Calculated properties

ReAlSi [P4/nmm] by r2SCAN-L (remark: doubtful) -> effective mass of electrons 0.52 m₀
SrMgPH [P-6m2] by r2SCAN (remark: doubtful: the cell's symmetry or starting geometry may have kept it from a lower structure) -> effective mass of electrons 0.35 m₀
CaMgGeSiN4 [P1], 2 + 2 superlattice by PBEsol -> effective mass of electrons 0.30 m₀
CaPb2Se3 [Immm] by r2SCAN -> effective mass of electrons 0.24 m₀
YLuH2ClI3 [P3m1], 2 + 2 superlattice by r2SCAN+rVV10 -> effective mass of electrons 1.26 m₀
Pb3SnSeSTe2 [Pm], 2 + 2 superlattice by r2SCAN (remark: doubtful) -> effective mass of electrons 0.17 m₀
LaScAg2Cd2P4 [P3m1], 2 + 2 superlattice by PBEsol -> effective mass of electrons 0.42 m₀
Cs2BiSbS4 [P3m1], 3 + 3 superlattice by PBEsol -> effective mass of electrons 0.25 m₀